First-principles data

## RhCuBe2 (Fm-3m)
PBEsol results
logarithmic mean energy of the phonons that couple: 24.1 meV
product of λ and the phonons' mean square energy: 383 meV²

## NaInSe2 (I-42d)
r2SCAN+rVV10 results
formation energy: -0.97 eV per atom

## SrGeP₂Se₆ (P2₁)
r2SCAN+rVV10 results
density: 4.45 g/cm³
energy above competing phases: 40 meV/atom
cohesive energy: 3.57 eV/atom

## PdPtCd₂ (P4/mmm)
PBEsol results
phonon-limited resistivity at 300 K: 3.4 μΩ cm

## monoclinic scandium oxyfluoride, gap: HSE06, wavelength: 589, thickness: 500
r2SCAN with independent particles and HSE06's gap, where absorption reaches 1 per μm results
remark: by direct transitions alone, 0.14 eV above the indirect gap
photon energy at which absorption reaches 1 per μm: 6.54 eV

## Ra₂Rh₅B₄ (Fmmm)
LDA results
depth of absorption at 30.4 nm by TDDFT: 21.2 nm
depth of absorption at 58.4 nm by TDDFT: 5.6 nm
reflectance at 30.4 nm by TDDFT: 0.82 %
reflectance at 58.4 nm by TDDFT: 20.3 %

## Ra₂LuSbO₆ (Fm-3m)
r2SCAN results
mean energy of the longitudinal polar phonons: 59 meV

## KMg4BiAs2 (P4/mmm)
r2SCAN results
calculated band gap: 0.96 eV